{"formula": "Ca3SnGe5P6", "sg": "No. 8", "xc": "LDA", "remark": "doubtful: it includes the strain energy of another functional's geometry", "energy of mixing from CaGe2P2 and CaSn2P2 in the R-3m structure [meV/atom]": 7.079}
{"formula": "HfV2P", "sg": "No. 63", "case": "neutral vanadium monovacancy (v(V)), simulation box of 24 atoms", "xc": "LDA", "density of states within about 0.4 eV of the Fermi level [states/eV per atom]": 0.791}
{"formula": "Ruddlesden-Popper Ba2ZrO4 (100)", "sg": "No. 139", "case": "t_film = 6.3 Å", "xc": "r²SCAN", "ionization energy [eV]": 3.73}
{"formula": "TaNi5", "sg": "No. 216", "xc": "GGA-PBEsol", "lattice constant a [Å]": 6.501}
{"formula": "Nb2O5", "sg": "No. 12", "case": "Nb-site Ca (Ca(Nb)), on 1 of 8 sublattice sites", "xc": "r2SCAN+rVV10", "remark": "doubtful: it relaxed to a cell whose proportions differ from the given one's by over 8%", "calculated widest gap near the Fermi level [eV]": 1.819, "calculated gap between filled and empty levels [eV]": 1.169, "experiment": "undoped Nb2O5 (U3O8 type): band gap 3.3 eV"}
{"formula": "La2Pt4ZnGa3", "sg": "No. 115", "xc": "r²SCAN", "lattice constant a [Å]": 4.278, "lattice constant c [Å]": 10.62}
{"formula": "ZrNb3V8", "sg": "P3m1", "xc": "r²SCAN", "density of states within about 0.4 eV of the Fermi level [states/eV per atom]": 1.180}
{"formula": "Cs2K4I5Br", "sg": "No. 38", "xc": "r2SCAN+D4", "hole mass (harmonic mean over directions) [m_e]": 1.245, "energy of mixing from CsK2Br3 and CsK2I3 in the I4/mmm structure [meV/atom]": 10.36}
{"formula": "RuIrNi2Al4 (11-20)", "sg": "No. 166", "case": "t_film = 6.2 Å", "xc": "GGA-PBEsol", "work function [eV]": 4.89}
{"formula": "K2NaSbO4", "sg": "I-4", "case": "(100) surface, 12.2 Å film", "xc": "HISS+SOC", "remark": "doubtful: it includes the strain energy of another functional's geometry", "surface energy [J/m²]": 0.31}
{"formula": "Na4Al2Sc2Te3Se5", "sg": "No. 8", "xc": "PET-OMat-S (machine-learned potential)", "shear modulus (Hill average) [GPa]": 20.99, "Young's modulus (Hill average) [GPa]": 52.99, "highest zone-centre vibration of the computed cell [cm⁻¹]": 315.2, "energy of mixing from Na2AlScTe4 and Na2AlScSe4 in the P2/m structure [meV/atom]": 20.30, "Poisson's ratio (Hill average)": 0.262, "longitudinal speed of sound in a polycrystal [km/s]": 3.940}
{"formula": "pyrite-type CdO2", "case": "O-site N (N(O)), on 1 of 16 sublattice sites", "xc": "GGA-PBEsol", "net spin moment of the cell [μB]": 1, "largest spin moment on one atom [μB]": 0.171}
{"formula": "BaIn3Bi", "case": "thin (100)-oriented layer, ca. 7 Å thick, outermost indium exchanged for gallium", "xc": "PBEsol+D3(BJ)", "density of states within about 0.2 eV of the Fermi level [states/eV per atom]": 0.494}
{"formula": "W2N3", "sg": "P63/mmc", "case": "F substituting for N (6-fold site), 16.7% F", "xc": "rVV10", "density of states within about 0.4 eV of the Fermi level [states/eV per atom]": 0.505}
{"formula": "RuCo2Ni2 (001)", "sg": "No. 12", "case": "t_film = 10.6 Å", "xc": "r²SCAN", "work function [eV]": 4.32}
{"formula": "Mg2Sc3Ag", "sg": "No. 123", "xc": "MACE-MPA-0 (machine-learned potential)", "shear modulus (Hill average) [GPa]": 29.54, "Young's modulus (Hill average) [GPa]": 75.22, "elastic constant C11 [GPa]": 83.89, "elastic constant C12 [GPa]": 49.77, "elastic constant C13 [GPa]": 44.77, "elastic constant C33 [GPa]": 61.32}